Calculated properties

We ran PBEsol on Au₆Al (space group R3̄) (5 GPa) and found that its volume is 17 Å^3/atom.

When La2NiO4 (space group I4/mmm) (+3% uniaxial strain along [001]) is calculated with PBEsol+DMFT (remark: not the ground state), the largest screened d-shell local moment in the paramagnetic phase is 1.821 μ_B and the maximum equal-time d-shell moment is 1.877 μ_B.

When V₂Sn (space group Cmcm) (lattice parameters set to V₂Al values) is calculated with HSE06, the electronic density of states near the Fermi level (within about 0.2 eV) is 0.400 states/eV per atom.

We ran r2SCAN on Sc₄TeS₂ (space group Cmcm) (under biaxial strain of +0.5% in the (010) plane) and found that its lattice parameter a is 3.770 angstrom, its lattice constant b is 12.17 angstrom, its lattice parameter c is 12.55 angstrom, its mass density is 4.287 g/cm^3, its mean nearest-neighbour distance is 2.570 angstrom and its minimum first-shell coordination distance d_min of Sc is 2.491 angstrom.